orthorhombic ordered BaSe0.5Te0.5 in Pmmn, (010) face, 16.9 Å thick film by SCAN => E_vac − E_CBM 2.39 eV
monoclinic intermetallic ZrFe5Ga7 in Cm by DFT (PBEsol) => DOS within ~0.4 eV of EF 0.638 states/eV per atom, degree of spin polarisation around EF -19.31 %, maximum local spin moment 2.198 μB